PET-MAD-S 1.6 (machine-learned potential) run on Hg4CdZnS2Se4 [Cm], +4.5% isotropic strain within the (100) plane finished: volume = 28 Å³/atom